DFT results

[r2SCAN] Co2 Dy1 Si2 [I4/mmm, tetragonal]: electrons per atom (filled shells, Dy 5d) = 2.3, band centre from the Fermi level (filled shells, Dy 5d) = -3.15 eV, electrons per atom (filled shells, Co 3d) = 8.0, band centre from the Fermi level (filled shells, Co 3d) = -2.18 eV, electrons per atom (filled shells, Si 3p) = 3.0, band centre from the Fermi level (filled shells, Si 3p) = -3.79 eV